DFT results

1. Gd-for-Al substitution at the (213̄0) 180° domain wall of wurtzite-structure AlN, IDB* inversion domain boundary, kinks every 2½ unit cells, wall step by motion of these kinks, defect charge 0, 1 defect per 82 Å² of wall: LDA on r2SCAN+rVV10 geometries (remark: not checked against measurements) energy difference between the two domains (absolute value) 0.000 eV
2. gallium antimonide, boron at the gallium position, neutral charge state: HSE diagonal element of the isotropic on-site force-constant matrix of B 8.9 eV/Å²
3. amorphous 2:1:1 indium-gallium-zinc oxide, O atom (bonded to 3 In and 1 Ga at 1.99 to 2.44 Å), pristine, quenched model 3: LAK on r2SCAN geometries (remark: such values missed their lab check; a learned potential made the glass) ¹⁷O C_Q -2.39 MHz
4. the gas-phase reaction P(vinyl)3 → P(vinyl)2 + vinyl: PBE0-D3(BJ) P-C bond length to the leaving ligand in the reactant 1.812 Å, Wiberg-Mayer bond order to the leaving group (total) 0.98, relaxed force constant (1/compliance constant) of the scissile bond 297 N/m, net Bader charge on the leaving group in the reactant -0.58 e, electronic dissociation energy with fragments kept at their geometries in the reactant 353 kJ mol⁻¹
5. α-germanium telluride (R3m), chromium interstitial, each chemical potential set to the energy per atom of the pure element: rev-vdW-DF2 with HSE06 band edges (remark: a lower state may be missing; not checked against measurements) midgap formation energy 1.58 eV, energetically most favorable charge state, Fermi level halfway between VBM and CBM 1 e
6. Σ3 [11̄0] (551̄)/(117) asymmetric tilt boundary in fcc rhodium: r²SCAN shortest Rh-Rh contact 2.58 Å
7. Ru(0001) with a quarter monolayer of atomic oxygen adsorbed at hcp hollows in a (2×2) arrangement, C atom (bonded to 3 H and In; one of 3 alike) of intact adsorbed InMe3, coverage 0.99 × 10¹⁴ cm⁻²: RPBE ΔSCF on r2SCAN+rVV10 geometries (remark: not checked against measurements; at best metastable, as a reacted form is lower) ΔEB(C 1s) relative to gas-phase TMIn (C bound to 3 H and In), with Φ of the adsorbate-free surface added to the adsorbate's EB -1.71 eV
8. O vacancy near the interface of m-HfO₂(001) on a-SiO₂, 5.9 Å into the monoclinic HfO2 from interface 1, total charge +1, reaction: H in the O vacancy → the vacancy + H on a nearby anion: HISS (remark: one path at one site in one model; not checked against measurements) Ea (forward) 3.09 eV, activation energy of the reverse reaction 0.08 eV, ΔE_rxn 3.00 eV
9. tetragonal PdO (P42/mmc): r2SCAN + Boltzmann transport with electron-phonon scattering (remark: this method missed its lab check on Hall coefficients for a constant mean free path; it has a gap, or nearly one, in some functional, so may be no metal) low-field ordinary Hall constant at 295 K for a field applied along the a direction (positive if hole-like) -2.81 ×10⁻¹⁰ m³/C, weak-field ordinary Hall constant at 295 K for a c-axis field (positive if hole-like) 60.6 ×10⁻¹⁰ m³/C, direction-averaged ordinary low-field Hall coefficient RH at 295 K (negative for electrons) 18.3 ×10⁻¹⁰ m³/C, phonon-limited Hall mobility at 295 K from direction-averaged transport coefficients 60 cm2/V·s
10. t-phase HfO₂ (P42/nmc) with 3.12% Mg (cation-site basis) and 1.56% compensating O vacancies (O-site basis), in-plane lattice fixed to the polar phase's (001) plane at 0% biaxial strain, most stable orientation of this phase, one Hf₃₁MgO₆₃ special quasirandom structure: DFT-LDA (remark: the same calculation in r2SCAN+rVV10 missed its lab check; the tetragonal cell is distorted, and is tetragonal only on average) energy above the polar Pca2_1 film 54.8 meV per formula unit
11. transition state of the gas-phase ligand exchange TaCl5 + SiH3N(CH3)2 → Ta(N(CH3)2)Cl4 + SiH3Cl, singlet pathway: ωB97X-D3(BJ) length of the forming Si–Cl bond 2.19 Å, Mayer bond order (MBO) of the Si–Cl bond being formed 0.80
12. interstitial H in amorphous In-Ga-Zn oxide (In:Ga:Zn = 1:1:2), 162-atom sample no. 7, Fermi level at the conduction band minimum, against ½H2: HISS (remark: a learned potential made the glass; not checked against measurements; includes a lasting rearrangement of the glass) formation energy at the energetically preferred site for a hydroxyl beside a pair of trapped electrons, net charge -1 -0.27 eV
13. monoclinic hafnium oxide (P2₁/c), hafnium vacancy defect, charge -3, spin 1/2, about C1 symmetry, nucleus: O with 2 Hf at 2.05 to 2.09 Å and 1 O at 2.20 Å, with the most spin: HSE (remark: this charge is never the stable one) Np↑ − Np↓ in the atom's PAW sphere 0.651 electrons
14. H interstitial in amorphous Ga-Zn-O (Ga:Zn = 5:1), average over sites, Fermi energy at the conduction band bottom, with respect to ½H₂: HISS (remark: a learned potential made the glass; not checked against measurements; some of its traps are shallow in r2SCAN, and may ionise in a larger cell) defect formation energy, q = -1 0.07 eV
15. amorphous SiO2 of ordinary density, built by bond switching, one Ne atom, at one cell's bottleneck, in a ring of 8 Si and 8 O atoms, centred 2.15 Å from the nearest atom of the undisturbed glass, closest contact Ne to O 2.43 Å: rev-vdW-DF2 on r2SCAN+rVV10 geometries (remark: the same calculation in r2SCAN+rVV10 missed its lab check on average over such films; the glass is a bond-switching model) percolation barrier for permeation through the glass, measured from the free gas 0.52 eV, diffusion activation energy ED (maximum along the most favourable pathway through the glass, measured from the most stable site) 0.63 eV
16. (Li, In)-codoped w-ZnO with Li on 25% and In on 25% of cation sites, fully relaxed, single Zn₂₄Li₁₂In₁₂O₄₈ SQS: r2SCAN+rVV10 mean net Bader charge of Zn 1.27 e, mean net Bader charge of Li 0.89 e, mean net Bader charge of In 1.85 e, mean net Bader charge of O -1.32 e
17. gaseous ZrCl4(PH3)⁺, doublet, cation of: tetrachloro(phosphine)zirconium: ωB97X-D3(BJ) maximum Hirshfeld spin population on a single Cl atom 0.21, spin population on the PH3 fragment from Hirshfeld analysis 0.64
18. gas-phase reaction BH2F → BHF + H: ωB97M(2)//PBE0-D3(BJ) (remark: not checked against measurements) enthalpy of bond dissociation at 298 K 438.6 kJ mol⁻¹
19. N vacancy close to the Si₃N₄/GaN interface for the two polar orientations of GaN, 0.8 Å into the GaN from interface 2, the N face, (000-1), of GaN against Si3N4, total charge +2, reaction: H in the N vacancy → the vacancy + H on a nearby anion: HISS + transition-state theory with a kT/h prefactor (remark: one path at one site in one model; not checked against measurements) common logarithm of the forward rate coefficient in s⁻¹, with zero-point correction, at 125 °C -13.1, common logarithm of the forward rate coefficient in s⁻¹, with zero-point correction, at 400 °C -2.2, log10 kr (s⁻¹, ZPE-corrected, T = 125 °C) -32.1, log10 kr (s⁻¹, ZPE-corrected, T = 400 °C) -13.5
20. SiGe (F-43m) with N on 3.7% of the Si sites (8.7×10²⁰ cm⁻³), ordered alloy, periodic array of neutral dopants, at the undoped r2SCAN lattice, no spin-orbit coupling: r²SCAN (remark: not checked against measurements) doping-induced valence band edge shift (aligned at the host cores) -0.050 eV, remaining spectral weight at the top of the valence band 93 %, N contribution to the valence band maximum 1.8 %, dopant-induced CB edge shift (host-core reference) -0.016 eV, remaining spectral weight at the bottom of the conduction band 93 %, N character of the CBM 3.4 %
21. model 2 of the a-SiO₂/a-InGaZnO₄ interface with a nearby O vacancy and added Se, depth in a-InGaZnO₄ = 0.5 Å, relative to interface 1: r²SCAN (remark: one site in one model; shallow levels aren't counted; includes a wider rearrangement of the stack) stable charge state at the a-InGaZnO₄ VBM 2 e, equilibrium charge state at EF = EC in a-InGaZnO₄ 0.00 e
22. clean RuAl(110) surface after uptake of 1.0 O atoms/nm², removal of one surface atom as AlO(g), periodic surface cell, 1.00 nm² in area: RPBE//r2SCAN+rVV10 (remark: not checked against measurements; an upper bound; r2SCAN+rVV10's magnetism here may be an artefact) removal energy of the most easily removed site found, with surface species providing any ligands 6.32 eV
23. clean NiSi(010) (Pnma setting, b the shortest axis), Si atom (bonded to C and 3 Cl, and to Si of the surface) of intact adsorbed SiMeCl3, coverage 0.89 × 10¹⁴ cm⁻²: RPBE ΔSCF on r2SCAN+rVV10 geometries (remark: its lab check passed, but had no case like this; the thin slab distorts; the surface is metastable, as it has a lower form; at best metastable, as a reacted form is lower) Fermi-referenced Si 2p3/2 XPS binding energy calibrated to a single measured peak 101.32 eV, Si 2p3/2 chemical shift referenced to the substrate's own Si 2p3/2 line 1.64 eV
24. I⁺ elimination from GaClI₂⁺ in vacuum to yield GaClI: ωB97M-V//ωB97X-D3(BJ) (remark: not checked against measurements) dissociation energy D_0 3.44 eV